Calculated properties

[r2SCAN and r2SCAN+rVV10] BaBS₃ (space group P1) (remark: signs depend on the cell's orientation): ions' part of the Pockels coefficient (r22) = 1.14 pm/V, ions' part of the Pockels coefficient (r52) = 2.14 pm/V, ions' part of the Pockels coefficient (r42) = 0.75 pm/V, ions' part of the Pockels coefficient (r62) = 0.33 pm/V, ions' part of the Pockels coefficient (r12) = -0.41 pm/V, ions' part of the Pockels coefficient (r43) = -0.62 pm/V
[r2SCAN+rVV10 and r2SCAN] MgZnSe₂ (space group Pmn2₁): elastic constant (C11) = 94.8 GPa, elastic constant (C12) = 30.9 GPa, elastic constant (C13) = 48.3 GPa, elastic constant (C22) = 94.7 GPa, elastic constant (C23) = 51.4 GPa, elastic constant (C33) = 76.1 GPa
[r²SCAN] Ga₃O₃(AsO₄) (space group R3m): mean on site force constant (Ga) = 306 N/m, mean on site force constant (As) = 839 N/m, mean on site force constant (O) = 289 N/m
[r²SCAN] LuRhAl (space group Pnma): electron phonon coupling lambda = 0.49, three lowest branches share of lambda = 29 %, superconducting temperature = 0.74 K, superconducting temperature anisotropic = 0.82 K, superconducting temperature by McMillan's formula = 0.88 K, superconducting temperature by Allen and Dynes formula = 0.90 K
[r²SCAN] BGGSe (space group P1) (remark: signs depend on the cell's orientation): second-harmonic coefficient (d13) = -8.99 pm/V, second-harmonic coefficient (d33) = 8.75 pm/V, second-harmonic coefficient (d31) = -7.48 pm/V, second-harmonic coefficient (d14) = -7.43 pm/V
[r²SCAN] tin(IV) pyrophosphate (space group P1̄): electronic permittivity = 2.59, ionic permittivity = 3.15, refractive index = 1.61, birefringence = 0.018, reflectance below the gap = 0.054, electronic polarisability = 11.2 Å³ per formula unit
[r2SCAN + SOC] BaAl2As2 (space group P21/c), holes (remark: The undoped crystal's own electrons and holes change the coefficient by 10 μV/K or more up to 10¹⁸ per cm³ at 900 K, and the second set's often at heavier doping and lower temperature too. Those values hang on the gap, and on giving electrons and holes the same relaxation time. r2SCAN usually makes a gap too narrow. HSE06 gives these bands a gap of 1.51 eV): Seebeck coefficient at 600 K (doping 1e+18 per cm³) = 640 μV/K, Seebeck coefficient at 600 K (doping 1e+19 per cm³) = 442 μV/K, Seebeck coefficient at 600 K (doping 1e+20 per cm³) = 248 μV/K, Seebeck coefficient at 600 K (doping 1e+21 per cm³) = 83 μV/K
[r2SCAN + SOC] K2ZrGe2O7 (space group C2/c), electrons: Seebeck coefficient at 900 K (doping 1e+18 per cm³) = -571 μV/K, Seebeck coefficient at 900 K (doping 1e+19 per cm³) = -375 μV/K, Seebeck coefficient at 900 K (doping 1e+20 per cm³) = -196 μV/K, Seebeck coefficient at 900 K (doping 1e+21 per cm³) = -83 μV/K